With r2SCAN+rVV10, we obtain for the band of the torsion of CH3 bonded to C (mixed with the Hf-N stretch of N bonded to two C and Hf; one mode per cell) at the reacting site before the step (O)2Hf(NEtMe)2* + H2O → (O)2Hf(NEtMe)(OH)* + HNEtMe (earlier: Hf(NEtMe)4 binds at O-H and loses NEtMe as HNEtMe, then the grafted group loses NEtMe as HNEtMe to another O-H) on a-SiO2 (4.1 OH/nm²) (1.5 nm² cell) (remark: such values missed their lab check in r2SCAN+rVV10; one small patch, and a learned potential made the glass; less sure, as it couples to atoms that were held) a harmonic wavenumber of 311 cm-1.